DFT results

With harmonic transition-state theory on r2SCAN+rVV10//rev-vdW-DF2, we obtain for the surface reaction CCCHCHCC_ads → CHCHCC_ads + C2_ads over Mo(321) (remark: the same calculation in rev-vdW-DF2 missed its lab check on barriers) a 200 °C forward rate constant, log10(k/s⁻¹) of 3.8, a 300 °C forward rate constant, log10(k/s⁻¹) of 5.4, a 400 °C forward rate constant, log10(k/s⁻¹) of 6.5 and a log10 of the reverse rate constant in s⁻¹ at 300 °C, per site at unit coverages of -0.3.
Calculations on the reaction CCHCHCHCHC* + O* → CCHCHCCHC* + OH* on Ru(0001) with harmonic transition-state theory on r2SCAN+rVV10//rev-vdW-DF2 (remark: the same calculation in rev-vdW-DF2 missed its lab check on barriers) yield a log10 of the forward rate constant in s⁻¹ at 200 °C, per site at unit coverages of -3.8, a log10 of the forward rate constant in s⁻¹ at 300 °C, per site at unit coverages of -0.7, a log10 of the forward rate constant in s⁻¹ at 400 °C, per site at unit coverages of 1.5 and a log10 of the reverse rate constant in s⁻¹ at 300 °C, per site at unit coverages of 2.5.